Computed values

Hf7S12 [No. 2] | r2SCAN | orbital-resolved DOS at EF for Hf 5d (eV⁻¹ per Hf atom) 0.60 | orbital-resolved DOS at EF for S 3p (eV⁻¹ per S atom) 0.089
Cs2IBr7 [I4/mmm] | HSE06 | theoretical energy gap 2.3 eV